DFT results

At the PBE+U level, RbMn2F6 (Imma) shows a lattice parameter a of 7.499 Å, a length of lattice vector b of 7.848 Å and a lattice constant c of 10.44 Å.
At the PBEsol level, Ga2NP (Pm) (+2% biaxial strain in the (100) plane) shows a lattice parameter a of 5.996 Å, a length of lattice vector b of 3.576 Å, a lattice constant c of 11.83 Å, a density ρ of 4.831 g/cm3, an average nearest-neighbour interatomic distance of 2.093 Å and a min. N–1NN distance of 1.966 Å.